Simulation summary

GGA-PBEsol predicts that the (11-20) surface of InAuCuBi in P3m1 (8.7 Å film) has an E_vac − EF of 4.42 eV.
HISS predicts that a CsRbTlBi(010) slab in Imm2 (12.5 Å thick film) has an ionization potential (IP) of 2.08 eV.
GGA-PBEsol predicts that the (010) surface of AgGaS2 in Pna21 (11.9 Å film) has a surface energy per unit area of 0.39 J m⁻².
rVV10 predicts that the point defect Se_Br in KSrBr3 in R-3 (with 16.7% selenium) has a total spin moment ms of the cell of 1 μ_B and a maximum local spin moment of 0.487 μ_B.
HSE predicts that a Mg4La2PtCu(010) slab in Amm2 (6.5 Å thick film) has a calculated band gap of 0.00 eV.
r²SCAN gives Ba2Zn4Si3GeO14 in Pm a mean bond length at the Si site for 4-fold coordination of 1.635 Å and a mean bond length at the Ge site for 4-fold coordination of 1.758 Å.
r²SCAN gives Pb3S2Se in P21/m a formation enthalpy of -0.68 eV/atom.
HSE predicts that the point defect Ge_As (8-fold site) in Ca6As3O2 in Fmmm (substitution level 1/9) has an average DOS within approximately ±0.4 eV of the Fermi level of 0.401 states/eV per atom.
r²SCAN predicts that Cd5CuZnSTe6 in P1 (mid pair) has a lattice constant a of 7.690 Å, a b of 8.788 Å, a c-axis lattice parameter of 14.17 Å and a shortest Cu···Cu pair distance d_min of 6.295 Å.
r²SCAN gives K2NiBr5 in I4mm a maximum local spin moment of 0.926 μ_B.
r2SCAN+D3(BJ) gives the (11-20) surface of Cd2ZnS2Te in P3m1 (6.2 Å film) an ionization potential (IP) of 5.75 eV.
HSE predicts that ordered AlP0.8Sb0.2 in Cm has a formation enthalpy of -0.61 eV/atom.
HISS gives a (001) surface slab of RuNiSi (with a thickness of about 10 Å, orientation given in the ordered crystal's own axes) an E_vac − EF of 4.79 eV.
r2SCAN-L gives the point defect V_Mg^0 (site 1 of 5) in Mg13Co in C2/m (28-atom simulation cell, Mg-rich chemical potentials) (remark: doubtful: it includes the strain energy of another functional's geometry) a ΔEf of 0.91 eV.
r²SCAN gives the point defect S_Te in a sheet of WTe2 (substitution level 1/24) (remark: doubtful) an electron affinity of 3.77 eV.
r²SCAN predicts that Sc2Rh4Pt2B in I4/mmm has a lattice constant a of 5.696 Å and a c-axis lattice parameter of 7.957 Å.
HSEsol predicts that an In2Ga2BAs5(010) slab in Cm (4.0 Å thick film) has a calculated band gap of 2.09 eV.
GGA-PBEsol gives a hcp Al(10-11) slab in P63/mmc (6.5 Å thick film) an E_vac − EF of 4.19 eV. When Al (Fm-3m) is measured, the work function is 4.2 eV (approximate).
AM05 predicts that the (010) surface of HfZr2TiN4 in C2/m (7.9 Å film) has an E_vac − EF of 2.63 eV.
MACE-MPA-0 (machine-learned potential) gives RbAuO in I4/mmm an incompressibility of 29 GPa.
GGA-PBEsol gives the point defect O_C (site 2 of 2) in Zr5C4N in C2/m (substitution level 1/12) a substitution energy of -4.33 eV.
r²SCAN predicts that K4Sr3CdBi4 in I-42m has a shear sound speed (polycrystalline) of 1.317 km/s and a Debye temperature ΘD from the average sound velocity of 124.8 K.
HISS predicts that an IrSi(010) slab in P21/c (15.9 Å thick film) has an average DOS within approximately ±0.2 eV of the Fermi level of 0.137 states/eV per atom.
GGA-PBEsol gives the point defect Li_i^0 in Ga2AlB5N8 in Pm (32-atom cell, chemical potentials of the pure elements) a ΔEf of 3.02 eV.